{"compound": "defective anatase TiO2 (16 f.u. cell, 2 Ti → W, 1 Ti vacancy)", "system": "lowest arrangement found, stress-free, space group C2, the ideal anatase cell's axes a ≤ b", "method": "PBEsol on r²SCAN+rVV10 geometries", "remark": "this method missed its lab check", "a-axis high-frequency permittivity ε∞": 6.52, "b-axis optical permittivity": 6.52, "high-frequency relative permittivity parallel to the c axis": 5.91}
{"compound": "Ge(111), with one H on each top Ge atom", "system": "ordered monolayer of the alkyne C8H6 (Ge-H* + R-C≡CH → Ge-CH=CHR*, R = phenyl)", "method": "optB88-vdW on rev-vdW-DF2 geometries", "remark": "not checked against measurements; a small difference, which magnifies errors", "grafting energy per additional molecule between grafting densities of 3.61 and 4.81 nm⁻² (negative = favourable) [eV]": -2.4}
{"compound": "Al3Ni2", "space_group": "P-3m1, No. 164", "system": "Bi replacing Ni (Bi_Ni), rich limits set by the pure elements or spontaneous vacancies, ignoring other compounds", "method": "RPBE on r²SCAN geometries", "remark": "not checked against measurements", "Bi impurity formation energy in the Ni-rich limit, referenced to bulk Bi [eV]": 4.46, "Bi impurity formation energy in the Al-rich limit, referenced to bulk Bi [eV]": 2.97}
{"compound": "α-cristobalite SiO2(101) with 4.9 single silanols per nm²", "system": "band of the Al-O stretch of O bonded to two Al and C (mixed with the rock of CH3 bonded to C; skeletal bend at Al bonded to C and three O; one mode per cell) at the reacting site after the step O-SiMe3* + [AlMe2(OiPr)]2 → O-Al2Me3(OiPr)2* + SiMe4 (earlier: SiMe3(NMe2) binds at O-H and loses NMe2 as HNMe2), 1.6 nm² cell", "method": "PBEsol", "remark": "not checked against measurements; the product may have lower forms; rough, from few k-points", "infrared intensity per cell, sum of the two in-plane polarizations [km/mol]": 26}
{"compound": "3C-SiC (F-43m) with In on 3.7% of the C sites (1.8×10²¹ cm⁻³)", "system": "periodic array of neutral dopants, at the undoped r2SCAN lattice, no spin-orbit coupling", "method": "HSE06 on r²SCAN geometries", "remark": "not checked against measurements; dopant states pin the Fermi level, so the carrier count is an estimate", "EF − EC [eV]": 0.095}
{"compound": "HZO (HfZrO4)", "space_group": "Pc, No. 7", "system": "H-Ta pair (H_i–Ta_Hf), net spin 1 μB at charge -1 and 0 μB at charge -2, in a metastable form at charge -2", "method": "DD-r²SCAN", "remark": "a lower electronic state was found; such barriers missed their lab check, and real ones can be far lower", "classical barrier for electron capture at charge state -1 (configuration-coordinate diagram) [eV]": 0.06, "Marcus activation energy for electron capture by the defect in charge state -1 [eV]": 0.06}
{"compound": "amorphous In-Zn oxide (In:Zn = 1:2)", "system": "Zn atom (bonded to 5 O at 1.99 to 2.29 Å), defect-free, quenched sample 6", "method": "HSE06 on r²SCAN geometries", "remark": "such values missed their lab check; a learned potential made the glass; the sign means little, as η is near 1", "QCC C_Q for Zn-67 [MHz]": 13.1}
{"compound": "m-hafnia", "system": "Sr-Al pair (Sr_Hf–Al_Hf), in its lowest form at each charge", "method": "DD-r²SCAN", "remark": "not checked against measurements", "relaxation volume in charge state -3 with the Fermi level at the valence band maximum [Å³]": 13.2, "relaxation volume for q = -3, EF at the CBM [Å³]": 9.5, "gradient of formation energy against tensile biaxial strain, (001) plane, charge -3, p-type limit (EF at VBM) [meV/%]": -183, "∂E_form/∂ε for [100] uniaxial loading with free lateral relaxation, tensile strain positive, charge -3, Fermi energy at the VBM [meV/%]": -207}
{"compound": "a-In-Zn-O (cation ratio In:Zn = 2:1)", "system": "In atom (bonded to 5 O; to 6 O without the defect; 2.62 Å from the defect) at an O vacancy holding two H (charge +2; as one H on metal and a hydroxyl; the missing O was bonded to 4 In; nearest metals In at 1.9 Å, In at 2.0 Å, In at 2.4 Å, In at 2.6 Å and In at 3.3 Å)", "method": "LAK on r²SCAN geometries", "remark": "such values missed their lab check, which had only other elements; a learned potential made the glass; includes a lasting rearrangement of the glass; the sign means little, as η is near 1", "¹¹⁵In NQCC (C_Q) [MHz]": 178}
{"compound": "gaseous Si(vinyl)Cl2", "system": "name: dichloro(vinyl)silicon", "method": "binary-encounter-Bethe (BEB) theory on G0W0 levels//ωB97X-D3(BJ)", "remark": "not checked against measurements", "Maxwell-averaged electron ionisation rate coefficient ⟨σv⟩ at Te = 2 eV [m³/s]": 4.1e-16, "Maxwell-averaged electron ionisation rate coefficient ⟨σv⟩ at Te = 3 eV [m³/s]": 3.3e-15, "Maxwell-averaged electron ionisation rate coefficient ⟨σv⟩ at Te = 5 eV [m³/s]": 2.1e-14, "Maxwell-averaged electron ionisation rate coefficient ⟨σv⟩ at Te = 10 eV [m³/s]": 1.1e-13}
{"compound": "clean (110) face of TiO2 in the rutile structure", "system": "surface Ti atom (bonded to 5 O, and to O of the adsorbate; 1.3 Å below the adsorbate-free surface's top heavy atom) beside reacted MoO2Cl2 (split into ClMoO2 (on O and Ti) and Cl (on Ti)), coverage 0.87 per nm²", "method": "r²SCAN+rVV10", "remark": "other products may be lower", "shortest Ti–O bond length [Å]": 1.91, "largest bonded Ti–O distance [Å]": 2.00, "interatomic distance of the Ti-O bond (substrate to adsorbate) [Å]": 2.10}
{"compound": "a-In-Ga-O (cation ratio In:Ga = 1:2)", "system": "In atom (bonded to 5 O; 2.89 Å from the defect) at interstitial H (charge -1; as a hydroxyl; nearest metals Ga at 2.4 Å, Ga at 2.5 Å, Ga at 2.8 Å, In at 2.9 Å and In at 3.2 Å)", "method": "r2SCAN", "remark": "such values missed their lab check, which had only other elements; a learned potential made the glass; metals trap two of the electrons, and in HSE06 such forms are almost never as stable as charge +1; includes a lasting rearrangement of the glass", "¹¹⁵In NQCC (C_Q) [MHz]": 152, "asymmetry parameter η of the electric field gradient tensor": 0.67}
{"compound": "O vacancy with added N near the amorphous Al2O3/amorphous InGaZnO4 interface", "system": "0.6 Å into the amorphous Al2O3 from interface 1", "method": "r2SCAN", "remark": "one site in one model; a lower structure may be missing; the passivant doesn't stay bonded at the defect; includes a wider rearrangement of the stack; an unsure charge correction; its depth differs with its charge; not checked against measurements", "detachment energy of nitrogen as a free atom when the Fermi level lies at the valence band edge of amorphous InGaZnO4 [eV]": 4.61, "N binding energy with EF at midgap of a-InGaZnO4 (free-atom reference, positive = bound) [eV]": 2.34}
{"compound": "a-SiOₓ (x = 1.5, Si44O66 model)", "system": "one NH3 molecule, at one cell's lowest site, centred 2.34 Å from the nearest atom of the undisturbed glass, closest contact N to Si 2.04 Å", "method": "r²SCAN on r²SCAN+rVV10 geometries", "remark": "not checked against measurements; the glass is a bond-switching model", "E_sol (vs. free gas, < 0 if bound) [eV]": -0.42}
{"compound": "N2O adsorbed on Ru(0001) precovered with 1.9 (MeCp) per nm²", "system": "1.59 nm² cell", "method": "r²SCAN+rVV10//rev-vdW-DF2", "remark": "the same calculation in rev-vdW-DF2 missed its lab check on clean surfaces", "binding energy to the surface (negative if bound) [eV]": -1.60}
{"compound": "4H-silicon carbide", "system": "N-Cl pair (N_C–Cl_C), in its lowest form at each charge", "method": "DD-r²SCAN", "remark": "not checked against measurements", "relaxation volume in charge state +2 with the Fermi level at the valence band maximum [Å³]": 11.5, "relaxation volume for q = +2, EF at the CBM [Å³]": 12.5, "gradient of formation energy against tensile biaxial strain, (001) plane, charge +2, p-type limit (EF at VBM) [meV/%]": -383, "minimum ∂E_form/∂ε over orientations, uniaxial tension along [100] with lateral relaxation, charge state +2, Fermi level at Ev [meV/%]": -294, "upper limit over orientations of the formation energy vs. tensile strain slope, uniaxial stress along [100], charge +2, Fermi energy at the valence band edge [meV/%]": -66}
{"compound": "Mg_Si at the (114)[1-10] symmetric tilt grain boundary in C11b WSi2", "system": "substituting for Si 2.6 Å from the boundary plane, one solute atom per 0.82 nm²", "method": "r2SCAN", "remark": "not checked against measurements", "segregation energy relative to a substitutional site in bulk WSi2 (negative = favorable segregation) [eV]": -0.04}
{"compound": "BN in the cubic F-43m structure with 6.25% of the N atoms replaced by Se (5.3×10²¹ cm⁻³)", "system": "periodic array of neutral dopants, at the undoped r2SCAN lattice, no spin-orbit coupling", "method": "r2SCAN", "remark": "not checked against measurements", "change in VBM energy due to doping, with the host atom cores as reference [eV]": 0.313, "band-unfolding weight of the VBM state [%]": 82, "fraction of the valence band edge state on selenium [%]": 16, "doping-induced conduction band edge shift (aligned at the host cores) [eV]": -0.390, "remaining spectral weight at the bottom of the conduction band [%]": 97, "Se-projected weight of the conduction-band edge [%]": 10}
{"compound": "regular Si-O bond near the interface of Si4O5N2 on Si(001)", "system": "1.4 Å into the amorphous Si4O5N2 from interface 1, total charge 0, reaction: among the atoms of Si-O + H2O, a step that breaks O-H and forms Si-O and O-H", "method": "RPBE", "remark": "one path at one site in one model; not checked against measurements", "initial-state energy, EIS, with the lone neutral site and H2O in the gas phase as the energy zero [eV]": 0.08, "energy change from the isolated neutral site and gaseous H2O to the final state [eV]": 1.42}
{"compound": "cubic indium(III) oxide", "system": "Zn-Mg pair (Zn_In–Mg_In), charge -1, spin 1/2, on the In site with 6 O at a mean 2.18 Å and the In site with 6 O at a mean 2.19 Å, about C1 symmetry, nucleus: Mg with 6 O at 2.10 to 2.18 Å, part of the defect, 2.18 Å from the atom with the most spin", "method": "r²SCAN on HSE06 geometries", "remark": "this charge is never the stable one", "²⁵Mg quadrupolar coupling constant CQ [MHz]": 5.36, "Voronoi spin population of the atom [electrons]": -0.005}
{"compound": "interstitial oxygen near the interfaces of SiO2 with the two polar faces of 4H-SiC (model 3)", "system": "0.7 Å into the amorphous SiO2 from interface 1, the Si face, (0001), of 4H-SiC against SiO2, bonded to 1 C + 1 Si at charge +2, bonded to 2 Si at charge -2", "method": "HSE06", "remark": "one site in one model; this method missed its lab check", "isotropic C-13 hyperfine coupling of the atom with the largest spin density, charge state +1 [MHz]": 33.6}
{"compound": "a-In-Ga-O (In:Ga = 2:1) containing an H_i defect", "system": "180-atom sample no. 3", "method": "HSE06 + transition-state theory with r²SCAN prefactors", "remark": "a learned potential made the glass; the activation energy is too high, to judge by measurements", "log₁₀ Dq (cm² s⁻¹), q = +1, at 100 °C": -18.6, "log₁₀ Dq (cm² s⁻¹), q = +1, at 200 °C": -15.0, "log₁₀ Dq (cm² s⁻¹), q = +1, at 300 °C": -12.6, "log₁₀ Dq (cm² s⁻¹), q = +1, at 400 °C": -10.9}
{"compound": "c-boron nitride", "system": "Si-S pair (Si_B–S_N), charge 0, atom: N with 2 B at 1.42 Å and 1 Si at 1.64 Å, 1.6 Å from the defect", "method": "r²SCAN ΔSCF", "remark": "such values missed their lab check", "N 1s core-level shift relative to the perfect crystal [eV]": -2.79, "initial-state contribution to the N 1s core-level shift relative to the perfect crystal [eV]": -2.46, "final-state term of the N 1s CLS (referenced to the defect-free bulk) [eV]": -0.33}
{"compound": "adsorbate-free Mo (110) facet", "system": "C atom (in CH3; bonded to 3 H, and to 3 Mo of the surface) of reacted ZnMe2 (split into CH3Zn (on Mo) and CH3 (on Mo)), coverage 0.89 per nm²", "method": "PBEsol ΔSCF on r²SCAN+rVV10 geometries", "remark": "not checked against measurements; other products may be lower", "ΔBE(C 1s) + Φ(adsorbate-free surface), relative to C coordinated to 3 H and one Zn in gaseous ZnMe2 [eV]": -0.66}
{"compound": "protolytic elimination of HCl from MoCl3F + HF to form MoCl2F2 in the gas phase", "method": "transition-state theory with Eckart tunneling on ωB97M-V//ωB97X-D3(BJ)", "remark": "this method missed its lab check on rates", "log10 of the reaction efficiency k/k_coll at 100 °C in the high-pressure limit": -9.3, "log10 of the reaction efficiency k/k_coll at 200 °C in the high-pressure limit": -8.2, "log10 of the reaction efficiency k/k_coll at 300 °C in the high-pressure limit": -7.4, "log10 of the reaction efficiency k/k_coll at 400 °C in the high-pressure limit": -6.8}
{"compound": "the reaction SiH2I2* → SiHI2* + H* on Ni-terminated δ-Ni2Si(100) (axes b < a < c) precovered with 22.9 Ni per nm²", "system": "1.05 nm² cell", "method": "optB88-vdW//rev-vdW-DF2", "remark": "the same calculation in rev-vdW-DF2 missed its lab check on clean surfaces' barriers; the saddle is mainly another motion than the bond's breaking; it binds differently on the clean surface; further bonds break past the saddle", "transition-state destabilisation relative to the clean surface, both energies referenced to the gas (positive = less stable) [eV]": 0.74}
{"compound": "Sr-doped, O-deficient tetragonal Hf0.5Zr0.5O2 (P42/nmc) with Sr on 3.12% of cation sites and compensating vacancies on 1.56% of O sites", "system": "clamped to the polar phase's (001) plane at +1% biaxial strain, in its own lowest orientation, one quasi-random Zr16Hf15SrO63 cell", "method": "HSE06 on r²SCAN+rVV10 geometries", "remark": "not checked against measurements; the tetragonal cell is distorted, and is tetragonal only on average", "highest occupied electronic level measured from that of the polar Pca2_1 film, with energies lined up at the anions [eV]": 0.01, "conduction-band offset relative to the polar Pca21 film (anion-aligned) [eV]": 0.39}
{"compound": "the reaction Al(acac)(CH3)* → Al(acac)* + CH3* on Al/Ru-terminated RuAl(110)", "system": "acac: acetylacetonate", "method": "r²SCAN+rVV10//rev-vdW-DF2", "remark": "the same calculation in rev-vdW-DF2 missed its lab check; the slab's lower magnetic state isn't used", "intrinsic activation energy of the surface step, from the adsorbed reactant [eV]": 0.58}
{"compound": "SiO2/Al0.25Ga0.75N (polar faces)", "system": "N dangling bond (backed by two Ga and one Al) (charge 0; spin moment 1 μB; 1.1 Å into the Al0.25Ga0.75N from the interface at the N face (000-1) of Al0.25Ga0.75N; nearest its centre are N at 0.0 Å, Al at 1.9 Å and Ga at 1.9 Å) in a stack", "method": "PBEsol on HSE06 geometries", "remark": "atoms' shifts narrowly missed their lab check; one small model of the interface", "initial-state N 1s binding energy shift due to the defect, for a single atom 0.0 Å from the defect centre [eV]": 0.37, "initial-state Al 2p binding energy shift due to the defect, for a single atom 1.9 Å from the defect centre [eV]": -0.12, "defect-induced initial-state Ga 2p binding-energy shift averaged over 2 atoms 1.9 Å from the defect center [eV]": -0.06, "initial-state Ga 2p binding energy shift due to the defect, for a single atom 2.9 Å from the defect centre [eV]": -0.01, "defect-induced initial-state N 1s binding-energy shift averaged over 2 atoms 2.9 Å from the defect center [eV]": 0.04, "initial-state N 1s binding energy shift due to the defect, for a single atom 3.0 Å from the defect centre [eV]": 0.02}
{"compound": "vapor-phase protolysis Rh(hfac)(CO)2 + HCl -> RhCl(CO)2 + Hhfac", "system": "Hhfac: hexafluoroacetylacetone (enol), hfac: hexafluoroacetylacetonate", "method": "ωB97X-D3(BJ)", "298 K reaction entropy at 1 bar [J/(mol K)]": 59.2, "ΔZPE of reaction [kJ mol⁻¹]": 10.4}
{"compound": "alpha-Al2O3", "space_group": "R-3c", "system": "Mg on Al's site next to interstitial H, net spin 0 μB at charge 0 and 1 μB at charge -1, in a metastable form at charge 0", "method": "HSE06 + one-dimensional multiphonon theory", "remark": "one charge is never the lowest (negative U); one vibration describes it poorly; from an extrapolated curve; such values missed their lab check badly, and real capture can be far faster", "direct nonradiative multiphonon electron capture cross section at T = 300 K, initial charge state 0 [cm²]": 3e-21, "direct nonradiative multiphonon electron capture cross section at T = 150 K, initial charge state 0 [cm²]": 2.8e-21, "direct nonradiative multiphonon electron capture cross section at T = 450 K, initial charge state 0 [cm²]": 1.4e-20, "nonradiative electron capture coefficient at 300 K, direct multiphonon emission, for a center initially in charge state 0 [cm³/s]": 5.7e-14, "activation energy of the electron capture cross-section near 300 K, charge state 0 [eV]": 0.05}
{"compound": "single Sb adatom on clean AlN(10-10)", "method": "HSE06//r²SCAN+rVV10", "remark": "the same calculation in r2SCAN+rVV10 missed its lab check on barriers", "lowest-barrier direction's hop activation energy [eV]": 0.728}